1. first reaction intermediate formed when the NH2O⁻ ion cleaves the Si-O bond of Si(OSiH3)F2-OSiH3 (a model cluster for SiO2) in aqueous solution, 3 further explicit waters, etchant at 1 mol/L, associative path; at this point: adduct: B3LYP-D4/C-PCM Si–O(leaving group) distance 1.680 Å
2. the transition state of the gas-phase reaction Si(CH3)3(OCH3) + Si(OH)3(Si(OH)3) → Si(CH3)3(Si(OH)3) + Si(OH)3(OCH3), singlet path; second reactant: a molecular model of an oxygen vacancy, which is an Si-Si bond; surface modeled: silica: ωB97X-D3(BJ) Si···O separation in the bond undergoing cleavage 1.79 Å, Mayer bond order of the breaking Si–O bond 0.69, scissile Si–Si bond length 3.01 Å, Mayer bond index of the cleaving Si–Si bond 0.35, forming Si–Si bond length 3.18 Å, forming-bond Si-Si bond order (Mayer) 0.28
3. first intermediate in the aqueous cleavage of the Si-O bond of SiH3-OH by HF2⁻, 3 further explicit waters, etchant at 1 mol/L, associative path; at this point: adduct: B3LYP-D4/C-PCM Si–O(leaving group) distance 1.899 Å, length of the new Si-F bond 1.759 Å, ∠(new ligand–central atom–leaving group) 178 °
4. gaseous SiOF2⁻, doublet, anion of: difluorooxosilicon: ωB97X-D3(BJ) d(Si–O) 1.549 Å, Si–F distance (center to ligand) 1.651 Å, F-Si-F bond angle 99 °, θ_F-Si-O 117 °
5. second TS in the aqueous Si-O bond-breaking reaction between NH3 and the Si(OH)2F-OSi(OH)3 cluster model of SiO2, 3 further explicit waters, etchant at 1 mol/L, associative path; at this point: Si-O forms: B3LYP-D4/C-PCM Si–O(leaving group) distance 1.683 Å, unsigned wavenumber of the imaginary mode 60 cm-1, length of the forming Si–O bond 2.953 Å, angle between the incoming and leaving groups at the reaction center 73 °
6. the first intermediate in the aqueous cleavage of the Si-O bond of Si(NH2)3-OSiH3 (a cluster model of silicon oxynitride) by H3PO4, 3 further explicit waters, etchant at 1 mol/L, associative path; at this point: adduct: B3LYP-D4/C-PCM Si–O(leaving group) distance 1.643 Å
7. third transition state in the aqueous cleavage of the Si-O bond of Si(OSiH3)F2-OSiH3 (a cluster model of SiO2) by water (helped by HF), 3 further explicit waters, etchant at 1 mol/L, associative path; at this point: H transfer: B3LYP-D4/C-PCM Si–O(leaving group) distance 1.645 Å, unsigned wavenumber of the imaginary mode 202 cm-1
8. second TS of F⁻-induced Si–O bond scission in aqueous Si(OH)3-OSi(OH)3 (a molecular model of SiO2), 3 further explicit waters, etchant at 1 mol/L, associative path; at this point: Si-O breaks: B3LYP-D4/C-PCM Si–O(leaving group) distance 2.353 Å, unsigned wavenumber of the imaginary mode 125 cm-1
9. first transition state in the aqueous cleavage of the Si-O bond of Si((CH2)3NH2)(OH)2-OSiH3 (a cluster model of a low-k film or a silane's monolayer) by HF with H3O⁺, 3 further explicit waters, etchant at 1 mol/L, its parts already together, associative path; at this point: Si-F forms: B3LYP-D4/C-PCM Si–O(leaving group) distance 1.681 Å, unsigned wavenumber of the imaginary mode 139 cm-1, length of the forming Si–F bond 2.204 Å, angle between the incoming and leaving groups at the reaction center 173 °
10. first intermediate in the aqueous cleavage of the Si-O bond of SiH(OH)2-OSiH3 (a cluster model of hydrogen silsesquioxane) by H3PO4, 3 further explicit waters, etchant at 1 mol/L, associative path; at this point: adduct: B3LYP-D4/C-PCM Si–O(leaving group) distance 1.661 Å
11. the third transition state in the aqueous cleavage of the Si-O bond of Si(OSi(OH)3)2(OH)-OSi(OH)3 (a cluster model of SiO2) by OH⁻, 3 further explicit waters, etchant at 1 mol/L, associative path; at this point: Si-O breaks: B3LYP-D4/C-PCM Si–O(leaving group) distance 2.271 Å, unsigned wavenumber of the imaginary mode 163 cm-1
12. third transition state in the aqueous cleavage of the Si-O bond of SiF3-OSiH3 (a cluster model of SiO2) by HF with acetic acid, 3 further explicit waters, etchant at 1 mol/L, its parts already together, associative path; at this point: Si-O breaks: B3LYP-D4/C-PCM Si–O(leaving group) distance 3.064 Å, unsigned wavenumber of the imaginary mode 69 cm-1
13. second transition state in the aqueous cleavage of the Si-O bond of Si(OH)2F-OSi(OH)3 (a cluster model of SiO2) by H2O2 (keeping its O-O bond), 3 further explicit waters, etchant at 1 mol/L, associative path; at this point: H transfer: B3LYP-D4/C-PCM Si–O(leaving group) distance 1.808 Å, unsigned wavenumber of the imaginary mode 517 cm-1
14. second intermediate in the aqueous cleavage of the Si-O bond of SiF3-OSi(NH2)3 (a cluster model of silicon oxynitride) by acid hydrolysis with H3O⁺, 3 further explicit waters, etchant at 1 mol/L, associative path; at this point: adduct: B3LYP-D4/C-PCM Si–O(leaving group) distance 1.674 Å
15. the second transition state in the aqueous cleavage of the Si-O bond of SiF-O at a corner of the cage Si4O6, whose other corners bear H (a cluster model of SiO2) by H3PO4, 3 further explicit waters, etchant at 1 mol/L, associative path; at this point: Si-O forms: B3LYP-D4/C-PCM Si–O(leaving group) distance 1.693 Å, unsigned wavenumber of the imaginary mode 58 cm-1, length of the forming Si–O bond 3.108 Å, angle between the incoming and leaving groups at the reaction center 177 °
16. first intermediate in the aqueous cleavage of the Si-O bond of Si(OH)2F-OH by HF, 3 further explicit waters, etchant at 1 mol/L, associative path; at this point: adduct: B3LYP-D4/C-PCM Si–O(leaving group) distance 1.685 Å